{"formula": "Ni₂PdFe₂Mn", "sg": "P4mm", "case": "(110) face, 5.5 Å thick film", "xc": "PBEsol", "net magnetization [Bohr magnetons per atom]": 1.93}